Calculated properties

Q: What does PET-MAD-S 1.6 (machine-learned potential) give for TiMoW₂Ge₈ (Pm)?
A: The G_H is 100.8 GPa, the VRH-averaged elastic modulus E is 246.6 GPa, the highest zone-center phonon frequency of the computed cell is 327.2 cm⁻¹, the energy of mixing ΔE_mix (reference states: TiMo₃Ge₈ and TiW₃Ge₈, both in space group Pm) is -1.498 meV/atom, the Poisson's ratio ν_H in the Hill approximation is 0.223 and the longitudinal wave velocity of the polycrystalline aggregate is 5.438 km/s.

Task: estimate the PET-MAD-S 1.6 (machine-learned potential) result for ordered AlGaP₀.₅Sb₀.₅Bi (C2).
Answer: G_H 30.36 GPa, VRH-averaged elastic modulus E 76.22 GPa, highest zone-center phonon frequency of the computed cell 374.1 cm⁻¹, energy of mixing ΔE_mix (reference states: Ga₄PBi₂Sb and Al₄PBi₂Sb, both in space group I4̄2m) 4.027 meV/atom, Poisson's ratio ν_H in the Hill approximation 0.255 and longitudinal wave velocity of the polycrystalline aggregate 4.040 km/s